First-principles data

Formula & Space group & Case & Method & Remark & Result \\
\hline
CuBC4N4 & P-43m & Pt substituting for Cu, 1 in 4 & PBEsol & - & mean dopant–neighbour distance over the 4 closest atoms 2.033 Å; volume change per atom 0.728 % \\
tungsten molybdenum aluminum nitride WMoAl$_2$N$_4$ & P3m1 & (11$\bar{2}$0) slab, 7.5 Å thick film & HSE06 & doubtful: it includes the strain energy of another functional's geometry & surface energy per unit area 1.60 J/m² \\
RuAl2 & I4/mmm & Ge substituting for Al, 1 in 32 & rev-vdW-DF2 & doubtful: it includes the strain energy of another functional's geometry & energy of substitution 1.03 eV \\
beryllium mercury sulfide BeHg$_3$S$_4$ & P1 & substitutional In on the Hg site (site 3 of 3), 1 out of 12 & PBEsol & doubtful: it relaxed to a cell whose proportions differ from the given one's by over 8% & energy of substitution -0.40 eV \\
AmOCl & P4/nmm & - & HSE06 & doubtful & calculated band gap 2.15 eV \\
zirconium tin oxide ZrSn$_3$O$_8$ & I$\bar{4}$2m & - & HSE06 & doubtful: the cell and its end members may not have kept one structure & E$_{mix}$ (ref. ZrO$_2$ and SnO$_2$, both P42/nmc) -7.035 meV atom⁻¹ \\
CoIn$_8$ intermetallic & P$\bar{6}$2m & - & HSE06 & - & DOS within ~0.2 eV of E$_F$ 0.361 states/eV per atom \\
NbRh intermetallic & P4/mmm & substitutional Co on the Nb site, 1 out of 16 & EV93 & - & DOS within ~0.4 eV of E$_F$ 0.824 states/eV per atom \\
GaAl3N2P2 & Cm & (010) surface, 3.5 Å film & r²SCAN & - & surface energy per unit area 0.43 J/m² \\
Ta$_4$RhCo intermetallic & P4/mcc & - & r²SCAN & - & DOS within ~0.4 eV of E$_F$ 0.797 states/eV per atom \\
In6PSb5 & C2 & - & HSE06 & doubtful: it includes the strain energy of another functional's geometry & E$_f$ -0.23 eV/atom \\
MgAg$_4$Al$_2$ intermetallic & R$\bar{3}$m & (0001) slab, 13.9 Å thick film & PBEsol & - & DOS within ~0.2 eV of E$_F$ 0.281 states/eV per atom \\